Calculated properties

Q: What does B2GP-PLYP-D3(BJ)//ωB97X-D3(BJ) give for the P(OH)2⁺ + OH⁻ channel in the electron-impact ion-pair dissociation of gas-phase P(OH)3 (remark: not checked against measurements)?
A: The reaction threshold energy from thermochemistry at 0 K is 9.80 eV.

Task: estimate the r2SCAN-D4//ωB97X-D3(BJ) result for the gas-phase DEA reaction CF3CHFCF3 + e⁻ → CF3CHCF3⁻ + F (parent molecule: 1,1,1,2,3,3,3-heptafluoropropane) (remark: not checked against measurements).
Answer: reaction threshold energy from thermochemistry at 0 K 2.02 eV

Task: estimate the B2GP-PLYP-D3(BJ)//ωB97X-D3(BJ) result for the gas-phase dissociative ionization e⁻ + SeH(SMe) → SeH⁺ + SMe + 2 e⁻ (remark: not checked against measurements).
Answer: reaction threshold energy from thermochemistry at 0 K 12.00 eV

Q: What does B2GP-PLYP-D3(BJ)//ωB97X-D3(BJ) give for the gas-phase DEA reaction GaHCl2 + e⁻ → GaCl2⁻ + H (remark: not checked against measurements)?
A: The reaction threshold energy from thermochemistry at 0 K is 0.18 eV.

Task: estimate the ωB97M-V//ωB97X-D3(BJ) result for the gas-phase dissociative electron attachment e⁻ + InMe3(CO) → InMe2(CO) + CH3⁻ (remark: not checked against measurements).
Answer: reaction threshold energy from thermochemistry at 0 K 2.73 eV

Q: What does ωB97M-V//ωB97X-D3(BJ) give for the dissociation of gas-phase SiF2(NH3) on electron capture into neutral F and a loose fragment complex of overall formula SiF(NH3)⁻ (remark: not checked against measurements)?
A: The reaction threshold energy from thermochemistry at 0 K is 6.32 eV.

Task: estimate the CCSD(T)//ωB97X-D3(BJ) result for the gas-phase dissociative ionization e⁻ + EtC≡CEt → CH3CH2CCCH2⁺ + CH3 + 2 e⁻ (parent molecule: 3-hexyne).
Answer: reaction threshold energy from thermochemistry at 0 K 11.09 eV

Q: What does B2GP-PLYP-D3(BJ)//ωB97X-D3(BJ) give for the gas-phase dissociative electron attachment e⁻ + GeMe3(OMe) → GeMe2(OMe)⁻ + CH3 (remark: not checked against measurements)?
A: The reaction threshold energy from thermochemistry at 0 K is 1.89 eV.

Q: What does B2GP-PLYP-D3(BJ)//ωB97X-D3(BJ) give for Br⁻ formation from gaseous AlBrI by electron-induced ion-pair dissociation, leaving AlI⁺ (remark: not checked against measurements)?
A: The reaction threshold energy from thermochemistry at 0 K is 7.81 eV.

Q: What does r2SCAN-D4//ωB97X-D3(BJ) give for the gas-phase ion-pair formation e⁻ + TiF2(NMe2) → TiF2⁺ + NMe2⁻ + e⁻ (remark: not checked against measurements)?
A: The reaction threshold energy from thermochemistry at 0 K is 11.13 eV.

Task: estimate the r2SCAN-D4//ωB97X-D3(BJ) result for the gas-phase dissociative electron attachment e⁻ + disilazane → SiH3NH⁻ + SiH3 (remark: not checked against measurements).
Answer: reaction threshold energy from thermochemistry at 0 K 2.41 eV

Task: estimate the PBE0-D3(BJ)//ωB97X-D3(BJ) result for the gas-phase DEA reaction WHF5 + e⁻ → WF5 + H⁻ (remark: not checked against measurements).
Answer: reaction threshold energy from thermochemistry at 0 K 1.38 eV

Task: estimate the CCSD(T)//ωB97X-D3(BJ) result for the gas-phase electron-impact dissociative ionization FSO3H + e⁻ → H⁺ + OSFO2 + 2e⁻ (parent molecule: fluorosulfonic acid) (remark: not checked against measurements).
Answer: reaction threshold energy from thermochemistry at 0 K 18.33 eV

Task: estimate the B2GP-PLYP-D3(BJ)//ωB97X-D3(BJ) result for the gas-phase dissociative electron attachment e⁻ + GeMeI2 → GeI2 + CH3⁻ (remark: not checked against measurements).
Answer: reaction threshold energy from thermochemistry at 0 K 1.44 eV

Task: estimate the ωB97M-V//ωB97X-D3(BJ) result for the gas-phase dissociative ionization e⁻ + ZnH(NEt2) → ZnH + NEt2⁺ (rearranged) + 2 e⁻ (remark: not checked against measurements).
Answer: reaction threshold energy from thermochemistry at 0 K 8.13 eV

Task: estimate the B2GP-PLYP-D3(BJ)//ωB97X-D3(BJ) result for the gas-phase dissociative electron attachment e⁻ + AlCl2(OPh) → AlCl2⁻ + OPh (remark: not checked against measurements; spin-contaminated).
Answer: reaction threshold energy from thermochemistry at 0 K 2.05 eV

Q: What does B2GP-PLYP-D3(BJ)//ωB97X-D3(BJ) give for the gas-phase dissociative ionization e⁻ + CH2=CF → C2HF⁺ + H + 2 e⁻ (parent molecule: 1-fluorovinyl radical) (remark: not checked against measurements)?
A: The reaction threshold energy from thermochemistry at 0 K is 13.20 eV.

Q: What does B2GP-PLYP-D3(BJ)//ωB97X-D3(BJ) give for the gas-phase dissociative ionization e⁻ + 4-CF3C6H4NH2 → C6H6N (SMILES Nc1cc[c]cc1) + CF3⁺ + 2 e⁻ (parent molecule: 4-(trifluoromethyl)aniline) (remark: this method's mean absolute error is over its lab check's limit)?
A: The reaction threshold energy from thermochemistry at 0 K is 13.89 eV.

Task: estimate the ωB97M-V//ωB97X-D3(BJ) result for Cl-atom loss on electron ionization of gaseous TiCl(OH)3 (products: Ti(OH)3⁺ + Cl + 2 e⁻) (remark: not checked against measurements).
Answer: reaction threshold energy from thermochemistry at 0 K 11.53 eV

Q: What does ωB97M-V//ωB97X-D3(BJ) give for the gas-phase dissociative ionization e⁻ + ZnMe2(NCMe) → ZnMe2 + MeCN⁺ + 2 e⁻ (NCMe: acetonitrile) (remark: not checked against measurements)?
A: The reaction threshold energy from thermochemistry at 0 K is 12.02 eV.

Task: estimate the r2SCAN-D4//ωB97X-D3(BJ) result for dissociative electron attachment to gas-phase Co(CO)(NO)(PF3) forming PF3⁻ and Co(CO)(NO) (remark: not checked against measurements).
Answer: reaction threshold energy from thermochemistry at 0 K 1.83 eV

Q: What does ωB97M-V//ωB97X-D3(BJ) give for the gas-phase dissociative electron attachment e⁻ + Hf(NMe2)3(OiPr) → Hf(NMe2)3⁻ + OiPr (remark: not checked against measurements)?
A: The reaction threshold energy from thermochemistry at 0 K is 5.31 eV.

Q: What does r2SCAN-D4//ωB97X-D3(BJ) give for the TiF⁺ + OH⁻ channel in the electron-impact ion-pair dissociation of gas-phase TiF(OH) (remark: not checked against measurements)?
A: The reaction threshold energy from thermochemistry at 0 K is 10.69 eV.

Q: What does B2GP-PLYP-D3(BJ)//ωB97X-D3(BJ) give for the gas-phase dissociative electron attachment e⁻ + ZnH(OSiMe3) → ZnH + OSiMe3⁻ (remark: not checked against measurements)?
A: The reaction threshold energy from thermochemistry at 0 K is 1.74 eV.